First-principles data

* gaseous B(OiPr)2, name: diisopropoxoboron: ωB97M-V//ωB97X-D3(BJ) B 2s share of the extra electron's orbital in the relaxed anion 37 %, B 2p share of the extra electron's orbital in the relaxed anion 34 %, O 2p share of the extra electron's orbital in the relaxed anion 10 %, share of the extra electron's orbital in the relaxed anion that lies outside the free atoms' occupied shells 12 %, root-mean-square radius of the extra electron's orbital in the relaxed anion 1.8 Å